With r2SCAN+rVV10, we obtain for K4 P2 S6 [P21/c] an n-type DOS effective mass of 3.0 m_e, a N_c at 300 K of 1.3e+20 cm⁻³, a splitting between the lowest and second-lowest conduction bands of 0.00 eV, an effective mass (holes) of 5.7 m_e, a valence band DOS mass of 5.9 m_e and an effective density of states in the valence band at 300 K of 3.6e+20 cm⁻³.
With r2SCAN+rVV10, we obtain for B2 Br8 K1 Tl1 [R-3] an n-type DOS effective mass of 4.8 m_e, a N_c at 300 K of 2.7e+20 cm⁻³, a splitting between the lowest and second-lowest conduction bands of 0.16 eV, an effective mass (holes) of 5.4 m_e, a valence band DOS mass of 9.6 m_e and an effective density of states in the valence band at 300 K of 7.5e+20 cm⁻³.
With r2SCAN+rVV10, we obtain for DyOI [P4/nmm] an n-type DOS effective mass of 5.1 m_e, a N_c at 300 K of 2.9e+20 cm⁻³, a splitting between the lowest and second-lowest conduction bands of 0.00 eV, an effective mass (holes) of 0.69 m_e, a valence band DOS mass of 3.5 m_e and an effective density of states in the valence band at 300 K of 1.7e+20 cm⁻³.
Calculations on C19H17NO2 [P-1] with r2SCAN+rVV10 yield an n-type DOS effective mass of 4.8 m_e, a N_c at 300 K of 2.7e+20 cm⁻³, a splitting between the lowest and second-lowest conduction bands of 0.02 eV, an effective mass (holes) of 4.5 m_e, a valence band DOS mass of 6.2 m_e and an effective density of states in the valence band at 300 K of 3.9e+20 cm⁻³.
Calculations on Cd2 Cl7 Cs1 Na2 [I4/mmm] with r2SCAN+rVV10 yield an n-type DOS effective mass of 0.58 m_e, a N_c at 300 K of 1.1e+19 cm⁻³, a splitting between the lowest and second-lowest conduction bands of 1.26 eV, an effective mass (holes) of 1.9 m_e, a valence band DOS mass of 6.1 m_e and an effective density of states in the valence band at 300 K of 3.8e+20 cm⁻³.
Calculations on As1 Cd1 H1 Rb2 [P21/m] with r2SCAN+rVV10 yield an n-type DOS effective mass of 0.59 m_e, a N_c at 300 K of 1.1e+19 cm⁻³, a splitting between the lowest and second-lowest conduction bands of 0.34 eV, an effective mass (holes) of 2.3 m_e, a valence band DOS mass of 6.5 m_e and an effective density of states in the valence band at 300 K of 4.1e+20 cm⁻³.
With DFT (r2SCAN), we obtain for RaAc2PtO5 [P4/mbm] an n-type DOS effective mass of 1.2 m_e, a N_c at 300 K of 3.3e+19 cm⁻³, a splitting between the lowest and second-lowest conduction bands of 0.00 eV, an effective mass (holes) of 2.7 m_e, a valence band DOS mass of 3.3 m_e and an effective density of states in the valence band at 300 K of 1.5e+20 cm⁻³.
Calculations on B2 K3 O6 Y1 [Pnnm] with DFT (r2SCAN) yield an n-type DOS effective mass of 0.58 m_e, a N_c at 300 K of 1.1e+19 cm⁻³, a splitting between the lowest and second-lowest conduction bands of 0.83 eV, an effective mass (holes) of 2.1 m_e, a valence band DOS mass of 2.6 m_e and an effective density of states in the valence band at 300 K of 1.1e+20 cm⁻³.
With DFT (r2SCAN), we obtain for Al6 O12 Se1 Sr4 [I-43m] an n-type DOS effective mass of 0.42 m_e, a N_c at 300 K of 6.7e+18 cm⁻³, a splitting between the lowest and second-lowest conduction bands of 1.79 eV, an effective mass (holes) of 30 m_e, a valence band DOS mass of 32 m_e and an effective density of states in the valence band at 300 K of 4.6e+21 cm⁻³.
With DFT (r2SCAN), we obtain for RbNdP4O12 (rubidium neodymium tetraphosphate) [P21/c] an n-type DOS effective mass of 0.58 m_e, a N_c at 300 K of 1.1e+19 cm⁻³, a splitting between the lowest and second-lowest conduction bands of 0.43 eV, an effective mass (holes) of 34 m_e, a valence band DOS mass of 17 m_e and an effective density of states in the valence band at 300 K of 1.8e+21 cm⁻³.
With r2SCAN+rVV10, we obtain for Be1 Cl3 Tl1 [C2/m] an n-type DOS effective mass of 0.57 m_e, a N_c at 300 K of 1.1e+19 cm⁻³, a splitting between the lowest and second-lowest conduction bands of 0.54 eV, an effective mass (holes) of 2.0 m_e, a valence band DOS mass of 2.6 m_e and an effective density of states in the valence band at 300 K of 1e+20 cm⁻³.
With DFT (r2SCAN), we obtain for KLuMo2O8 (potassium lutetium double molybdate) [Pbcn] an n-type DOS effective mass of 5.2 m_e, a N_c at 300 K of 3e+20 cm⁻³, a splitting between the lowest and second-lowest conduction bands of 0.00 eV, an effective mass (holes) of 3.3 m_e, a valence band DOS mass of 7.1 m_e and an effective density of states in the valence band at 300 K of 4.7e+20 cm⁻³.
Calculations on Ag4 B9 Se9 [P-1] with DFT (r2SCAN) yield an n-type DOS effective mass of 0.49 m_e, a N_c at 300 K of 8.7e+18 cm⁻³, a splitting between the lowest and second-lowest conduction bands of 0.68 eV, an effective mass (holes) of 0.80 m_e, a valence band DOS mass of 0.90 m_e and an effective density of states in the valence band at 300 K of 2.1e+19 cm⁻³.
With DFT (r2SCAN), we obtain for F6 Na1 Rb1 Zn2 [P4/mmm] an n-type DOS effective mass of 0.46 m_e, a N_c at 300 K of 7.8e+18 cm⁻³, a splitting between the lowest and second-lowest conduction bands of 2.56 eV, an effective mass (holes) of 1.3 m_e, a valence band DOS mass of 5.4 m_e and an effective density of states in the valence band at 300 K of 3.1e+20 cm⁻³.
With r2SCAN+rVV10, we obtain for C22H24CuN6O10 [P-1] an n-type DOS effective mass of 11 m_e, a N_c at 300 K of 8.8e+20 cm⁻³, a separation between the lowest conduction band and the next one of the same spin of 0.58 eV, an energy distance to the bottom of the conduction band of opposite spin of 0.58 eV, an effective mass (holes) of 37 m_e and a valence band DOS mass of 7.9 m_e.
Calculations on AcBr3 [P63/m] with r2SCAN+rVV10 yield an n-type DOS effective mass of 0.75 m_e, a N_c at 300 K of 1.6e+19 cm⁻³, a splitting between the lowest and second-lowest conduction bands of 0.54 eV, an effective mass (holes) of 2.2 m_e, a valence band DOS mass of 6.2 m_e and an effective density of states in the valence band at 300 K of 3.9e+20 cm⁻³.
With r2SCAN+rVV10, we obtain for RaSrBiAt [R3m] an n-type DOS effective mass of 0.15 m_e, a N_c at 300 K of 1.5e+18 cm⁻³, a splitting between the lowest and second-lowest conduction bands of 1.49 eV, an effective mass (holes) of 2.0 m_e, a valence band DOS mass of 3.1 m_e and an effective density of states in the valence band at 300 K of 1.4e+20 cm⁻³.
Calculations on Br3 Nd1 Sm1 [C2/m] with r2SCAN+rVV10 yield an n-type DOS effective mass of 4.4 m_e, a N_c at 300 K of 2.3e+20 cm⁻³, a splitting between the lowest and second-lowest conduction bands of 0.04 eV, an effective mass (holes) of 2.8 m_e, a valence band DOS mass of 4.2 m_e and an effective density of states in the valence band at 300 K of 2.1e+20 cm⁻³.
With r2SCAN+rVV10, we obtain for As1 Pr1 Te1 [Pnma] an n-type DOS effective mass of 0.31 m_e, a N_c at 300 K of 4.4e+18 cm⁻³, a splitting between the lowest and second-lowest conduction bands of 0.00 eV, an effective mass (holes) of 0.37 m_e, a valence band DOS mass of 1.1 m_e and an effective density of states in the valence band at 300 K of 2.9e+19 cm⁻³.
Calculations on Mo1 N3 Sr1 [P1] with DFT (r2SCAN) yield an n-type DOS effective mass of 2.1 m_e, a N_c at 300 K of 7.7e+19 cm⁻³, a splitting between the lowest and second-lowest conduction bands of 1.15 eV, an effective mass (holes) of 1.9 m_e, a valence band DOS mass of 6.4 m_e and an effective density of states in the valence band at 300 K of 4.1e+20 cm⁻³.
With r2SCAN+rVV10, we obtain for C20H18Br2O4 [P-1] an n-type DOS effective mass of 1.7 m_e, a N_c at 300 K of 5.6e+19 cm⁻³, a splitting between the lowest and second-lowest conduction bands of 0.69 eV, an effective mass (holes) of 3.6 m_e, a valence band DOS mass of 3.8 m_e and an effective density of states in the valence band at 300 K of 1.8e+20 cm⁻³.
Calculations on Li1 Nb3 O10 Sr2 [C2] with DFT (r2SCAN) yield an n-type DOS effective mass of 1.0 m_e, a N_c at 300 K of 2.5e+19 cm⁻³, a splitting between the lowest and second-lowest conduction bands of 0.43 eV, an effective mass (holes) of 3.7 m_e, a valence band DOS mass of 6.0 m_e and an effective density of states in the valence band at 300 K of 3.7e+20 cm⁻³.
Calculations on CaAlTaO5 [P21/c] with DFT (r2SCAN) yield an n-type DOS effective mass of 1.6 m_e, a N_c at 300 K of 5.2e+19 cm⁻³, a splitting between the lowest and second-lowest conduction bands of 0.01 eV, an effective mass (holes) of 3.1 m_e, a valence band DOS mass of 5.0 m_e and an effective density of states in the valence band at 300 K of 2.8e+20 cm⁻³.
With r2SCAN+rVV10, we obtain for Bi2 N1 P1 Sr6 [P21/c] an n-type DOS effective mass of 0.13 m_e, a N_c at 300 K of 1.2e+18 cm⁻³, a splitting between the lowest and second-lowest conduction bands of 0.13 eV, an effective mass (holes) of 0.59 m_e, a valence band DOS mass of 0.65 m_e and an effective density of states in the valence band at 300 K of 1.3e+19 cm⁻³.
With DFT (r2SCAN), we obtain for ordered Cs0.25Rb0.75Au [R-3m] an n-type DOS effective mass of 0.67 m_e, a N_c at 300 K of 1.4e+19 cm⁻³, a splitting between the lowest and second-lowest conduction bands of 2.01 eV, an effective mass (holes) of 0.21 m_e, a valence band DOS mass of 0.20 m_e and an effective density of states in the valence band at 300 K of 2.3e+18 cm⁻³.
Calculations on Na5ReN4 [Pmmn] with DFT (r2SCAN) yield an n-type DOS effective mass of 1.4 m_e, a N_c at 300 K of 4.3e+19 cm⁻³, a splitting between the lowest and second-lowest conduction bands of 0.43 eV, an effective mass (holes) of 3.1 m_e, a valence band DOS mass of 2.9 m_e and an effective density of states in the valence band at 300 K of 1.3e+20 cm⁻³.
Calculations on Ba2 In1 Mo1 O6 [I4/mmm] with r2SCAN+U yield an n-type DOS effective mass of 3.6 m_e, a N_c at 300 K of 1.7e+20 cm⁻³, a separation between the lowest conduction band and the next one of the same spin of 0.18 eV, an effective mass (holes) of 5.3 m_e, a valence band DOS mass of 5.6 m_e and an effective density of states in the valence band at 300 K of 3.4e+20 cm⁻³.
Calculations on Ga1 H6 Li2 Tc1 [Cm] with DFT (r2SCAN) yield an n-type DOS effective mass of 5.3 m_e, a N_c at 300 K of 3.1e+20 cm⁻³, a splitting between the lowest and second-lowest conduction bands of 0.21 eV, an effective mass (holes) of 1.2 m_e, a valence band DOS mass of 2.6 m_e and an effective density of states in the valence band at 300 K of 1e+20 cm⁻³.
Calculations on Br4 Cd1 K2 [P21] with r2SCAN+rVV10 yield an n-type DOS effective mass of 0.45 m_e, a N_c at 300 K of 7.5e+18 cm⁻³, a splitting between the lowest and second-lowest conduction bands of 0.96 eV, an effective mass (holes) of 1.5 m_e, a valence band DOS mass of 4.3 m_e and an effective density of states in the valence band at 300 K of 2.2e+20 cm⁻³.
Calculations on Cu2 O5 Se1 [C2/m] with DFT (r2SCAN) yield an n-type DOS effective mass of 12 m_e, a N_c at 300 K of 1e+21 cm⁻³, a separation between the lowest conduction band and the next one of the same spin of 0.00 eV, an effective mass (holes) of 15 m_e, a valence band DOS mass of 12 m_e and an effective density of states in the valence band at 300 K of 1.1e+21 cm⁻³.
Calculations on As1 O6 Rb1 U1 [C2/c] with DFT (r2SCAN) yield an n-type DOS effective mass of 47 m_e, a N_c at 300 K of 8.1e+21 cm⁻³, a splitting between the lowest and second-lowest conduction bands of 0.00 eV, an effective mass (holes) of 3.7 m_e, a valence band DOS mass of 3.4 m_e and an effective density of states in the valence band at 300 K of 1.6e+20 cm⁻³.
With r2SCAN+rVV10, we obtain for Na2USn2S6 [C2/m] an n-type DOS effective mass of 30 m_e, a N_c at 300 K of 4.1e+21 cm⁻³, a splitting between the lowest and second-lowest conduction bands of 0.13 eV, an effective mass (holes) of 1.2 m_e, a valence band DOS mass of 3.6 m_e and an effective density of states in the valence band at 300 K of 1.7e+20 cm⁻³.